Computed values

Compound & Space group & Functional & Computed E$_{gap}$ [eV] & experiment \\
\hline
2H-WSe$_{2}$ & - & r2SCAN & 1.0 & band gap = 1.2 eV (2H, bulk, indirect) \\
In$_{3}$P$_{2}$Sb & P3m1 & HSE06 & 0.0 & - \\